## interstitial H in amorphous In-Ga oxide (In:Ga = 1:2), 180-atom sample no. 8, Fermi level at the conduction band minimum, against ½H2
HISS results
remark: a learned potential made the glass; not checked against measurements
defect formation energy at the lowest-energy site, q = +1: -0.96 eV
formation energy at the energetically preferred site for net charge -1, taking only the hydride form for the -1 state: 0.15 eV

## a-In-Ga-Zn-O (In:Ga:Zn = 5:1:6) containing an H_i defect, 162-atom sample no. 3, Fermi level at the conduction band minimum, against ½H2
HISS results
remark: a learned potential made the glass; not checked against measurements
formation energy at the energetically preferred site for net charge -1, taking only the hydride form for the -1 state: 0.44 eV

## a-In-Ga-Zn-O (In:Ga:Zn = 1:3:2) containing an H_i defect, 168-atom sample no. 6, Fermi level at the conduction band minimum, against ½H2
HISS results
remark: a learned potential made the glass; not checked against measurements
formation energy at the energetically preferred site for net charge -1, taking only the hydride form for the -1 state: 0.18 eV